compound	symmetry	case	lab value	functional	remark	result
tetragonal Ge1 O8 Si1 Ti2	I$\bar{4}$m2, tetragonal	-	-	TPSS	-	onset of strong absorption (10 per μm) 3.084 eV; reflectance at 589 nm 20.73 %; refractive index at 589 nm 2.672; extinction coefficient at 589 nm 0.000; refractive index at 193 nm 1.663; extinction coefficient at 193 nm 1.438
orthorhombic Ca4 F4 S1 Te1	Cmmm, orthorhombic	+2.4% [010] uniaxial strain	-	r2SCAN	-	onset of strong absorption (10 per μm) 3.623 eV; reflectance at 589 nm 13.70 %; refractive index at 589 nm 2.175; extinction coefficient at 589 nm 0.000; refractive index at 193 nm 1.732; extinction coefficient at 193 nm 1.833
hexagonal K1 Na1 Rb1 Sb1	P6$_{3}$mc, hexagonal	-	-	HSEsol	-	onset of strong absorption (10 per μm) 1.966 eV; reflectance at 589 nm 32.87 %; refractive index at 589 nm 3.449; extinction coefficient at 589 nm 0.870; refractive index at 193 nm 0.805; extinction coefficient at 193 nm 0.853
monoclinic Ca2 O8 Si3	C2/m, monoclinic	biaxially strained by +0.5% in the (001) plane	-	HSE06	-	onset of strong absorption (10 per μm) 8.017 eV; reflectance at 589 nm 6.670 %; refractive index at 589 nm 1.696; extinction coefficient at 589 nm 0.000; refractive index at 193 nm 1.870; extinction coefficient at 193 nm 0.001
orthorhombic lead sulfide (PbS)	Cmcm, orthorhombic	under 4 GPa	PbS (galena, Fm-3m) at ambient pressure: refractive index 4.3 (at 589 nm)	r²SCAN+rVV10	-	onset of strong absorption (10 per μm) 1.961 eV; reflectance at 589 nm 44.70 %; refractive index at 589 nm 4.907; refractive index at 193 nm 1.267; extinction coefficient at 193 nm 2.123
trigonal Al3 As4 In3 P2	P3m1, trigonal	-	-	GW (G0W0@HSE06)	-	onset of strong absorption (10 per μm) 2.906 eV; reflectance at 589 nm 28.26 %; refractive index at 589 nm 3.264; extinction coefficient at 589 nm 0.133; refractive index at 193 nm 1.945; extinction coefficient at 193 nm 2.839
tetragonal N8 Nb3 Rb4 Ta1	P$\bar{4}$, tetragonal	-	-	PBEsol	-	onset of strong absorption (10 per μm) 2.453 eV; reflectance at 589 nm 28.07 %; refractive index at 589 nm 3.254; extinction coefficient at 589 nm 0.029; refractive index at 193 nm 2.059; extinction coefficient at 193 nm 1.434
tetragonal Ag1 C2 Rb1	P4$_{2}$/mmc, tetragonal	cell parameters taken from CsAgC$_{2}$	-	HSE06	-	onset of strong absorption (10 per μm) 4.183 eV; reflectance at 589 nm 6.901 %; refractive index at 589 nm 1.713; extinction coefficient at 589 nm 0.000; refractive index at 193 nm 1.387; extinction coefficient at 193 nm 0.603
monoclinic Cr1 H6 Na3	C2/m, monoclinic	biaxially strained by -0.5% in the (001) plane	-	r2SCAN	-	onset of strong absorption (10 per μm) 4.282 eV; reflectance at 589 nm 9.756 %; refractive index at 589 nm 1.908; extinction coefficient at 589 nm 0.000; refractive index at 193 nm 1.677; extinction coefficient at 193 nm 0.959
monoclinic Mg1 Pb1 Sn1 Te3	C2/m, monoclinic	C2 ordering, 57% unlike pairs	-	HSE06	doubtful: a label or description may not fit the structure that was computed	onset of strong absorption (10 per μm) 1.567 eV; reflectance at 589 nm 48.04 %; refractive index at 589 nm 4.669; extinction coefficient at 589 nm 1.950; refractive index at 193 nm 1.540; extinction coefficient at 193 nm 1.810
cubic germanium tetrafluoride (GeF$_{4}$)	I$\bar{4}$3m, cubic	under 2 GPa	-	DD-r²SCANH	-	onset of strong absorption (10 per μm) 12.47 eV; reflectance at 589 nm 1.918 %; refractive index at 589 nm 1.321; extinction coefficient at 589 nm 0.000; refractive index at 193 nm 1.351; extinction coefficient at 193 nm 0.000
BeZn3Se2Te2	Pmm2	-	-	revM11	-	onset of strong absorption (10 per μm) 7.511 eV; reflectance at 589 nm 12.27 %; refractive index at 589 nm 2.079; extinction coefficient at 589 nm 0.000; refractive index at 193 nm 2.496; extinction coefficient at 193 nm 0.000
Ba2Sc2O5	Pbam	at 4 GPa	-	HSE06	-	onset of strong absorption (10 per μm) 6.021 eV; reflectance at 589 nm 10.54 %; refractive index at 589 nm 1.962; extinction coefficient at 589 nm 0.000; refractive index at 193 nm 2.571; extinction coefficient at 193 nm 0.271
tetragonal Ge2 N4 Si1	I$\bar{4}$2d, tetragonal	+2% strain along the [001] axis, no transverse cell relaxation	-	HSE06	-	onset of strong absorption (10 per μm) 5.798 eV; reflectance at 589 nm 13.02 %; refractive index at 589 nm 2.129; extinction coefficient at 589 nm 0.000; refractive index at 193 nm 2.685; extinction coefficient at 193 nm 0.293
tetragonal Al4 As4 In1 Sb1	I$\bar{4}$m2, tetragonal	-	-	PBEsol	-	onset of strong absorption (10 per μm) 2.071 eV; reflectance at 589 nm 38.20 %; refractive index at 589 nm 4.170; extinction coefficient at 589 nm 0.509; refractive index at 193 nm 1.005; extinction coefficient at 193 nm 2.410
Zn3Al2S5Se	R3	+1% biaxial strain in the (0001) plane	-	r2SCAN	-	onset of strong absorption (10 per μm) 4.059 eV; reflectance at 589 nm 17.33 %; refractive index at 589 nm 2.426; extinction coefficient at 589 nm 0.000; refractive index at 193 nm 2.499; extinction coefficient at 193 nm 1.690
In2GaAlN4	Amm2	-	-	r2SCAN	-	onset of strong absorption (10 per μm) 2.816 eV; reflectance at 589 nm 19.45 %; refractive index at 589 nm 2.539; extinction coefficient at 589 nm 0.290; refractive index at 193 nm 2.402; extinction coefficient at 193 nm 1.211
Cd5HgSSe5	P3m1	-	-	HSE06	-	onset of strong absorption (10 per μm) 2.786 eV; reflectance at 589 nm 20.33 %; refractive index at 589 nm 2.617; extinction coefficient at 589 nm 0.237; refractive index at 193 nm 2.027; extinction coefficient at 193 nm 0.972
rhombohedral Br1 Cs1 I6	R$\bar{3}$m, rhombohedral	-	-	HSE06	-	onset of strong absorption (10 per μm) 2.268 eV; reflectance at 589 nm 28.05 %; refractive index at 589 nm 3.248; refractive index at 193 nm 2.453; extinction coefficient at 193 nm 0.318
trigonal Ag1 Cl6 Rb1 Si1	P312, trigonal	under 1 GPa	-	r2SCAN	-	onset of strong absorption (10 per μm) 5.473 eV; reflectance at 589 nm 7.872 %; refractive index at 589 nm 1.780; extinction coefficient at 589 nm 0.000; refractive index at 193 nm 2.119; extinction coefficient at 193 nm 0.357
orthorhombic B3 In1 N2 P2	Pmm2, orthorhombic	(010) plane strained biaxially by +3%, remaining dimensions unchanged	-	GW (G0W0@HSE06)	-	onset of strong absorption (10 per μm) 1.254 eV; reflectance at 589 nm 32.99 %; refractive index at 589 nm 3.133; extinction coefficient at 589 nm 1.273; refractive index at 193 nm 2.158; extinction coefficient at 193 nm 0.705
tetragonal silicon (Si)	P4$_{2}$/mnm, tetragonal	-	Si (amorphous): refractive index 3.6 (at 1060 nm, 298 K)	PBEsol	-	onset of strong absorption (10 per μm) 1.934 eV; reflectance at 589 nm 41.67 %; refractive index at 589 nm 4.533; extinction coefficient at 589 nm 0.685; refractive index at 193 nm 0.841; extinction coefficient at 193 nm 2.663
monoclinic Br6 Cd1 Ge2	C2/m, monoclinic	cell parameters taken from PbGe$_{2}$Br$_{6}$	-	Hartree-Fock	-	onset of strong absorption (10 per μm) 9.551 eV; reflectance at 589 nm 7.821 %; refractive index at 589 nm 1.776; extinction coefficient at 589 nm 0.000; refractive index at 193 nm 1.959; extinction coefficient at 193 nm 0.000
hexagonal Al3 In1 Te4	P6$_{3}$mc, hexagonal	-	-	SCAN	-	onset of strong absorption (10 per μm) 2.679 eV; reflectance at 589 nm 28.75 %; refractive index at 589 nm 3.312; extinction coefficient at 589 nm 0.034; refractive index at 193 nm 1.090; extinction coefficient at 193 nm 2.425
trigonal silicon carbide (SiC)	P3m1, trigonal	shear strain of +2.25% between the [11$\bar{2}$0] and [0001] directions	unstrained SiC (phase not stated): refractive index 2.654	LDA	-	onset of strong absorption (10 per μm) 4.564 eV; reflectance at 589 nm 22.46 %; refractive index at 589 nm 2.801; extinction coefficient at 589 nm 0.000; refractive index at 193 nm 3.962; extinction coefficient at 193 nm 1.895
trigonal Al1 Ga1 N2	P$\bar{3}$m1, trigonal	-	-	HSE06	-	onset of strong absorption (10 per μm) 5.639 eV; reflectance at 589 nm 16.26 %; refractive index at 589 nm 2.352; extinction coefficient at 589 nm 0.000; refractive index at 193 nm 3.095; extinction coefficient at 193 nm 0.414
monoclinic Hf2 O8 Pb2 Zr1	C2/m, monoclinic	-	-	MGGAC	-	onset of strong absorption (10 per μm) 4.324 eV; reflectance at 589 nm 13.52 %; refractive index at 589 nm 2.163; extinction coefficient at 589 nm 0.000; refractive index at 193 nm 2.567; extinction coefficient at 193 nm 1.230
Pb2HgO2Cl2	C2/m	-1.2% biaxial strain in the (010) plane	-	DSH	-	onset of strong absorption (10 per μm) 4.581 eV; reflectance at 589 nm 14.19 %; refractive index at 589 nm 2.209; extinction coefficient at 589 nm 0.000; refractive index at 193 nm 2.586; extinction coefficient at 193 nm 1.315
monoclinic Bi1 In1 S3 Sb2 Te3	Pm, monoclinic	-	-	mTASK	doubtful	onset of strong absorption (10 per μm) 1.553 eV
tetragonal O1 Sr2 Te1	P4/nmm, tetragonal	under 8 GPa	-	MGGAC	-	onset of strong absorption (10 per μm) 3.707 eV; reflectance at 589 nm 15.13 %; refractive index at 589 nm 2.273; extinction coefficient at 589 nm 0.000; refractive index at 193 nm 2.342; extinction coefficient at 193 nm 1.085
orthorhombic Ag2 As1 F5 O1	Imm2, orthorhombic	biaxially strained by -1% in the (001) plane	-	r2SCAN	-	onset of strong absorption (10 per μm) 5.752 eV; reflectance at 589 nm 5.568 %; refractive index at 589 nm 1.617; extinction coefficient at 589 nm 0.028; refractive index at 193 nm 1.756; extinction coefficient at 193 nm 0.252
trigonal Ge2 O5 Sc2	P$\bar{3}$m1, trigonal	-	-	r²SCAN+rVV10	doubtful: the k-mesh, or the interpolation on it, may be too coarse	onset of strong absorption (10 per μm) 2.473 eV